Calculated properties

[PET-OMat-S (machine-learned potential)] HgSc2SeTe3 (P1): min. optical phonon freq. at Γ (imag. as negative) = 25.06 1/cm